HISS gives interstitial oxygen near the interface between amorphous Al2O3 and the underlying amorphous SiO2 (5.5 Å into the amorphous SiO2 from interface 1, bonded to 2 Si at charge +1, bonded to 2 Si at charge -2) (remark: one site in one model; shallow levels aren't counted; includes a wider rearrangement of the stack; the defect moves or rebonds away from this site; its depth differs with its charge) a stable charge with the Fermi level at the VBM of amorphous Al2O3 of 1 e and a stable charge with the Fermi level at the CBM of amorphous Al2O3 of -2 e.